{"formula": "gallium antimonide", "case": "Co dopant on a Ga site", "xc": "DD-RSH-CAM", "remark": "this charge state isn't settled", "r_min(Co–Sb), charge state q = -1 [Å]": 2.63, "off-center distance of the Co dopant, charge state -1 [Å]": 0.06}